Calculated properties

MoO2Cl2 adsorbed on a full inhibitor layer of trimethoxy(propyl)silane (bound by Si(nPr)(OMe)3 + H* → SiC5H13O2* + CH4O; 2.0 per nm²), less one molecule per cell, on a-WO3 surface (4.1 OH nm⁻²) representing the native oxide of tungsten (1.46 nm² supercell, gas pressure 10 Pa) was studied in transition-state theory on rev-vdW-DF2//r2SCAN+rVV10 (remark: not checked against measurements; one patch of a glass that a learned potential made; with estimated vibrations), where its log10 θeq of the intact molecule at 400 °C, neglecting reactions equals -8.6.
H2O adsorbed on a full inhibitor layer of butanethiol (bound by BuSH + OH* → C4H9S* + H2O; 4.1 per nm²) on amorphous MoO3 with 4.1 OH per nm² (a model of molybdenum's native oxide) (1.46 nm² cell, gas at 10 Pa) was studied in transition-state theory on rev-vdW-DF2//r2SCAN+rVV10 (remark: r2SCAN+rVV10 missed its lab check on layers' densities and losses; one patch of a glass that a learned potential made), where its log10 θeq of the intact molecule at 250 °C, neglecting reactions equals -7.9.
Within transition-state theory on r2SCAN+rVV10, tricarbonyl(trimethylenemethane)ruthenium adsorbed on a full inhibitor layer of diethyl disulfide (bound by Et2S2 → 2 C2H5S*; 2.8 per nm²) on bare TiN(100) surface (1.78 nm² supercell, gas pressure 10 Pa) (remark: not checked against measurements; its electronic state is in doubt; with estimated vibrations) is found to have a log10 θeq of the intact molecule at 250 °C, neglecting reactions of -9.8.
Within transition-state theory on r2SCAN+rVV10, tetrakis(dimethylamido)hafnium adsorbed on a full inhibitor layer of aniline (bound by aniline → C6H6N* + H*; 1.7 per nm²) on adsorbate-free amorphous HfO2 (1.19 nm² supercell, gas pressure 10 Pa) (remark: not checked against measurements; one patch of a glass that a learned potential made; with estimated vibrations) is found to have a log10 θeq of the intact molecule at 250 °C, neglecting reactions of -2.5.
H2O adsorbed on a full inhibitor layer of pivalic acid (bound by tBuCOOH → C5H9O2* + ½ H2; 3.8 per nm²) on Ru (0001), bare (1.57 nm² supercell, gas pressure 10 Pa) was studied in transition-state theory on optB88-vdW//r2SCAN+rVV10 (remark: r2SCAN+rVV10 missed its lab check on layers' densities and losses), where its log10 θeq of the intact molecule at 250 °C, neglecting reactions equals -3.9.
Within transition-state theory on r2SCAN+rVV10, tetrakis(ethylmethylamido)hafnium adsorbed on Cl-terminated Si(100)-(2×1), one Cl per surface dimer atom (1.18 nm² supercell, gas pressure 10 Pa) (remark: not checked against measurements; an electron probably moves on adsorption; crowded by its periodic images) is found to have a log10 θeq of the intact molecule at 250 °C, neglecting reactions of -8.9.
MoCl5 adsorbed on a full inhibitor layer of (dimethylamino)trimethylsilane (bound by SiMe3(NMe2) + H* → SiC3H9* + C2H7N; 2.3 per nm²), less one molecule per cell, on hydroxylated rutile-type SnO2(110) with 4.7 μ1-OH and 4.7 μ2-OH per nm² (1.29 nm² supercell, gas pressure 10 Pa) was studied in transition-state theory on rev-vdW-DF2//r2SCAN+rVV10 (remark: not checked against measurements; sensitive to the slab's thickness; with estimated vibrations), where its log10 θeq of the intact molecule at 400 °C, neglecting reactions equals -5.1.
Within transition-state theory on r2SCAN+rVV10, tetrakis(dimethylamido)hafnium adsorbed on bare TiC(100) surface (1.21 nm² supercell, gas pressure 10 Pa) (remark: not checked against measurements) is found to have a log10 θeq of the intact molecule at 250 °C, neglecting reactions of 0.0.